Simulation summary

When diffusion of the pair of substitutional Sn and a vacancy on Al sites in bulk CsCl-type IrAl is calculated with RPBE (remark: not checked against measurements), the migration barrier is 2.22 eV.